{"formula": "tetragonal AsIn2P", "sg": "P-4m2, No. 115", "case": "+2% strain along [001], no Poisson relaxation", "xc": "SevenNet-l3i5+D3(BJ) (machine-learned potential)", "elastic strain energy [meV per atom]": 2.982, "uniaxial stress (tension positive) [GPa]": 1.728}
{"formula": "trigonal MoN2W", "sg": "P3m1, No. 156", "case": "+2.4% biaxial strain parallel to (0001)", "xc": "PBE", "mean atomic volume [Å3/atom]": 12.2}
{"formula": "monoclinic Si4Ti3Zr", "sg": "P2_1/m, No. 11", "xc": "r2SCAN", "shortest bond length from Zr to its first coordination sphere [Å]": 2.642, "longest Zr bond length in the first coordination shell [Å]": 2.853}
{"formula": "LiCl", "sg": "P63mc", "xc": "r2SCAN", "reciprocal of the direction-averaged inverse hole effective mass [mₑ]": 1.360}